First-principles data

According to DFT-r2SCAN, Ti3Mo2Al in P4/mmm has an electronic DOS in a window of about ±0.2 eV centered on the Fermi energy of 0.931 states/eV per atom.
According to PBEsol+SOC, the (110) surface of BaYPt2 in P4/mmm, No. 123 (7.5 Å film) (remark: doubtful) has an electronic DOS in a window of about ±0.2 eV centered on the Fermi energy of 0.558 states/eV per atom.
At the DFT-r2SCAN level, the (001) surface of K2NbCl2Br4 in C2/m, No. 12 (17.7 Å film) shows an electronic DOS in a window of about ±0.2 eV centered on the Fermi energy of 1.057 states/eV per atom.
According to DFT-HSE06, a (0001) film of CrAl3 (about 9 Å thick, with Zn for the outermost Al) has an electronic DOS in a window of about ±0.2 eV centered on the Fermi energy of 0.307 states/eV per atom, a spin polarisation near the Fermi level of -1.56 % and a highest spin moment of any atom of 3.995 μ_B.
At the DFT (LDA) level, TiCrMnAl in F-43m shows an electronic DOS in a window of about ±0.2 eV centered on the Fermi energy of 1.345 states/eV per atom, a Fermi velocity averaged over the Fermi surface of 1.731 10⁵ m/s, a spin polarisation near the Fermi level of -30.11 % and a highest spin moment of any atom of 2.052 μ_B.
At the rev-vdW-DF2 level, WPd3 in Pmmn, No. 59 shows an electronic DOS in a window of about ±0.2 eV centered on the Fermi energy of 0.640 states/eV per atom.
At the r²SCAN+rVV10 level, YAg2Al in Fm-3m shows an electronic DOS in a window of about ±0.2 eV centered on the Fermi energy of 0.336 states/eV per atom and a Fermi velocity averaged over the Fermi surface of 7.152 10⁵ m/s.
At the DFT-PBEsol level, the (101) surface of Ti4NbCo5 in P4/mmm (11.4 Å film) (remark: doubtful) shows an electronic DOS in a window of about ±0.2 eV centered on the Fermi energy of 0.953 states/eV per atom and a highest spin moment of any atom of 0.731 μ_B.
At the DFT (LDA) level, the (100) surface of HfTaC2 in P4/nmm, No. 129 (4.8 Å film) shows an electronic DOS in a window of about ±0.2 eV centered on the Fermi energy of 0.481 states/eV per atom.
According to WC, the (10-10) surface of Mg7In2 in P-31m, No. 162 (9.5 Å film) has an electronic DOS in a window of about ±0.2 eV centered on the Fermi energy of 0.505 states/eV per atom.
At the DFT (LDA) level, the (001) surface of CrNi2 in I4/mmm, No. 139 (10.7 Å film) shows an electronic DOS in a window of about ±0.2 eV centered on the Fermi energy of 1.166 states/eV per atom.
According to BLYP, the (11-20) surface of HfTiNbN3 in P3m1, No. 156 (4.6 Å film) has an electronic DOS in a window of about ±0.2 eV centered on the Fermi energy of 0.587 states/eV per atom.